Simulation summary

Si(100)-(2×1):H with one H on each dimer atom, etch step (*O)(*Si)(*SiH)SiF + HF(g) → (*O)(*Si)SiF2 + *SiH2 (HF breaking the Si-Si dimer bond; O inserted in one of its back bonds), 1.18 nm² cell by rev-vdW-DF2//r2SCAN+rVV10 (remark: not checked against measurements) => pre-reaction adsorption energy, negative for a bound state -0.32 eV, energy of the product relative to the separated reactants -1.74 eV